Q: What does HSE give for Os_Si in β-Si3N4 (charge -1, spin 1/2, about Cs symmetry, nucleus: Os with 5 N at 1.89 to 2.46 Å, part of the defect and with the most spin) (remark: transition-metal guests' couplings missed their lab check; much of the isotropic part may be the PAW potential's error; the PAW potential made test molecules' isotropic parts too large; the orbital term is left out, and may be large; the isotropic part lacks core polarization; in a test radical the isotropic part was over 25% off the all-electron value)?
A: The osmium-189 hyperfine tensor eigenvalue closest to zero is 18.1 MHz, the intermediate-magnitude principal value of the ¹⁸⁹Os hyperfine tensor is -153 MHz and the largest-magnitude principal value of the ¹⁸⁹Os hyperfine tensor is -296 MHz.